Computed values

| Crystal | Symmetry | System | Method | Theoretical band gap [eV] |
|---|---|---|---|---|
| AlSiCN | P3m1 | -2.4% biaxial strain parallel to (0001) | DFT-LDA | 2.89 |